When monoclinic Ru2PbSi [P21] is calculated with PBEsol, the density of electronic states g(E) within roughly 0.2 eV on either side of the Fermi level is 0.652 states/eV per atom.

We ran PBEsol on monoclinic Ge5SnSiC5 [Pm] (+1% uniaxial strain along [010], other dimensions held) and found that its density of electronic states g(E) within roughly 0.4 eV on either side of the Fermi level is 0.137 states/eV per atom, its strain energy is 1.061 meV/atom and its σ_uniaxial (tensile > 0) is 2.585 GPa.